| compound | symmetry | method | result |
|---|---|---|---|
| AgCrPuO6 | P-31c | r2SCAN | d_NN(Cr–O) 1.92 angstrom; d_NN(Pu–O) 2.02 angstrom; d_NN(Ag–O) 2.33 angstrom |
| tetragonal ThNiAs | I4_1md, no. 109 | r2SCAN | d_NN(Ni–As) 2.35 angstrom; d_NN(Th–Ni) 3.10 angstrom |
| C6H5CuN4O2S | P21/c | r²SCAN+rVV10 | d_NN(Cu–N) 1.91 angstrom |
| tetragonal YTiSb | I4/mmm, no. 139 | r2SCAN | d_NN(Ti–Sb) 2.94 angstrom; d_NN(Y–Sb) 3.09 angstrom |